Calculated properties

| formula | case | method | remark | specific resistance added to the clean boundary's [fΩ m²] | specific resistance [fΩ m²] | mean electron reflection probability [%] | Landauer conductance per area [×10¹⁵ S/m²] |
|---|---|---|---|---|---|---|---|
| Ag solutes at the symmetric Σ3 (111)[1-10] tilt boundary in bcc W | sitting substitutionally on W positions, solute excess counted as 1.44 solute atoms per nm² | r²SCAN + Landauer transport | this method missed its lab check on pure metals' clean boundaries; the functionals differ widely on the added resistance; may not be converged | -0.18 | 1.28 | 52.1 | 0.4052 |
| magnesium at the symmetric [1-10] tilt boundary Σ3 (112) of fcc iridium | sitting substitutionally on Ir positions, solute excess counted as 1.38 solute atoms per nm² | PBEsol + Landauer transport | the same calculation in r2SCAN missed its lab check on pure metals' clean boundaries; may not be converged | 0.11 | 0.673 | 57.5 | 0.8547 |
| titanium at the symmetric [1-10] tilt boundary Σ3 (112) of fcc rhodium | sitting substitutionally on Rh positions, solute excess counted as 5.65 solute atoms per nm² | LAK + Landauer transport | the same calculation in r2SCAN missed its lab check on pure metals' clean boundaries; may not be converged | 0.216 | 0.564 | 56.8 | 1.008 |